Calculated properties

With r²SCAN+rVV10, we obtain for TlBi (P4/mmm) a magnetic moment per atom of 0.00 μB/atom.